Simulation summary

Calculations on Pt₇NiGe₃Si₅ (Pm) (-1.2% (001) biaxial strain) with MACE-MPA-0 (machine-learned potential) yield a volume of 15.3 Å³ per atom. Calculations on WMo₂ (Fmmm) (under uniaxial strain of +1.5% in the [001] direction) with EAM (force field) yield an energy relative to the unstrained cell of 3.777 meV/atom and a uniaxial stress, positive in tension of 5.138 GPa. With PET-MAD-S 1.6 (machine-learned potential), we obtain for ordered AlAs₀.₅Sb₀.₅ (P3m1) a volume of 26.2 Å³ per atom. With PBE, we obtain for Ta₂RuN₃ (P-62m) a volume of 11.2 Å³ per atom.